Task: estimate the PET-OMAD-S (machine-learned potential) result for the (100) surface plane of CuIrS2 [C2/m] (11.7 Å thick film).
Answer: surface formation energy 0.95 J/m^2

Task: estimate the r2SCAN meta-GGA result for the (100) surface plane of MgAuCu2 [I4/mmm] (3.9 Å thick film).
Answer: surface formation energy 1.26 J/m^2

Task: estimate the DFT (PBEsol) result for the (010) surface plane of Mg2GeO4 [Pbam] (13.5 Å thick film).
Answer: surface formation energy 1.35 J/m^2

Task: estimate the vdW-DF3-opt1 result for the (010) surface of YPdGa2 [Cmcm] (15.0 Å film) (remark: doubtful: it includes the strain energy of another functional's geometry).
Answer: surface formation energy 1.34 J/m^2

Q: What does BEEF-vdW give for the (100) surface plane of Hf5C4N [C2/m] (9.4 Å thick film) (remark: doubtful: it includes the strain energy of another functional's geometry)?
A: The surface formation energy is 4.13 J/m^2.

Q: What does DFT (PBEsol) give for the (11-20) surface plane of ScSH [P-6m2] (5.2 Å thick film)?
A: The surface formation energy is 1.50 J/m^2.

Q: What does r2SCAN meta-GGA give for the (10-10) surface plane of Mg3Ag2Ga4Al2 [P-3m1] (7.6 Å thick film)?
A: The surface formation energy is 1.05 J/m^2.

Q: What does MACE-MPA-0 (machine-learned potential) give for the (100) surface plane of ZrTiCu [P4/nmm] (4.6 Å thick film)?
A: The surface formation energy is 1.73 J/m^2.